Calculated properties

Compound, Case, Method, Remark, Closest nonbonded contact between adsorbate C and surface N [Å], Maximum change in C–O bond length upon adsorption [Å], Maximum change in C–H bond length upon adsorption [Å]
HCHO adsorbed on β-Si3N4(0001) with 6.0 NH2 and 6.0 NH per nm², "coverage 0.67 per nm², intact", r²SCAN+rVV10, "at best metastable, as a reacted form is lower in r2SCAN+rVV10", 2.73, 0.008, -0.005